First-principles data

Within r²SCAN+rVV10, amorphous zirconium silicon yttrium oxide (Zr0.43Si0.29Y0.28O1.86) (remark: a learned potential made the glass) is found to have a high-frequency dielectric constant ε∞ of 3.68 and an ε_static of 16.6. amorphous silicon phosphorus boron aluminum oxide (Si0.64P0.2B0.09Al0.07O2.02) was studied in r²SCAN+rVV10 (remark: a learned potential made the glass), where its high-frequency dielectric constant ε∞ equals 2.20 and its ε_static equals 4.15. Within r²SCAN+rVV10, amorphous Si65Al30Ca5 oxynitride with 52% N (remark: a learned potential made the glass) is found to have a high-frequency dielectric constant ε∞ of 3.29 and an ε_static of 7.75. Within r²SCAN+rVV10, amorphous Te-Ge-S-Se (28 at.% Ge, 17 at.% S and 10 at.% Se, balance Te) (remark: a learned potential made the glass) is found to have a high-frequency dielectric constant ε∞ of 10.9 and an ε_static of 18.8. Within r²SCAN+rVV10, amorphous SiHfAlON (19.9 at.% Si, 10.8 at.% Hf, 9.2 at.% Al, 30.1 at.% O and 30.1 at.% N) (remark: a learned potential made the glass) is found to have a high-frequency dielectric constant ε∞ of 3.90 and an ε_static of 11.3. Within r²SCAN+rVV10, amorphous Se-Ge-Te (35 at.% Ge and 27 at.% Te, balance Se) (remark: a learned potential made the glass) is found to have a high-frequency dielectric constant ε∞ of 9.99 and an ε_static of 16.4. Within r²SCAN+rVV10, an amorphous solid of 57.5% SiO2, 18.3% CaO, 9.9% MgO, 11.0% Na2O, 3.3% Li2O by moles (remark: a learned potential made the glass) is found to have a high-frequency dielectric constant ε∞ of 2.42 and an ε_static of 7.13. Within r²SCAN+rVV10, amorphous Ga-Hf-O (cation ratio Ga:Hf = 94:6) (remark: a learned potential made the glass) is found to have a high-frequency dielectric constant ε∞ of 3.67 and an ε_static of 12.2. Within r²SCAN+rVV10, amorphous hafnium silicon zirconium aluminum oxide (Hf0.48Si0.25Zr0.17Al0.1O1.95) (remark: a learned potential made the glass) is found to have a high-frequency dielectric constant ε∞ of 3.63 and an ε_static of 12.9. amorphous SiBON (26.8 at.% Si, 8.5 at.% B, 61.5 at.% O and 3.2 at.% N) was studied in r²SCAN+rVV10 (remark: a learned potential made the glass), where its high-frequency dielectric constant ε∞ equals 2.23 and its ε_static equals 3.91. amorphous ZnSnO3 was studied in r²SCAN+rVV10 (remark: a learned potential made the glass), where its high-frequency dielectric constant ε∞ equals 4.34 and its ε_static equals 15.9. Within r²SCAN+rVV10, amorphous tin germanium zinc oxide (Sn0.65Ge0.22Zn0.13O1.87) (remark: a learned potential made the glass) is found to have a high-frequency dielectric constant ε∞ of 3.97 and an ε_static of 13.1. Within r²SCAN+rVV10, amorphous AlCaBON (29.8 at.% Al, 8.7 at.% Ca, 7.3 at.% B, 33.6 at.% O and 20.6 at.% N) (remark: a learned potential made the glass) is found to have a high-frequency dielectric constant ε∞ of 3.29 and an ε_static of 10.0. Within r²SCAN+rVV10, amorphous SiAlON (32.1 at.% Si, 7.5 at.% Al, 30.2 at.% O and 30.2 at.% N) (remark: a learned potential made the glass) is found to have a high-frequency dielectric constant ε∞ of 3.15 and an ε_static of 6.80. Within r²SCAN+rVV10, amorphous Ge-S-Te (38 at.% S and 24 at.% Te, balance Ge) (remark: a learned potential made the glass) is found to have a high-frequency dielectric constant ε∞ of 9.04 and an ε_static of 15.0. amorphous ZrO2 was studied in r²SCAN+rVV10 (remark: a learned potential made the glass), where its high-frequency dielectric constant ε∞ equals 4.81 and its ε_static equals 24.3.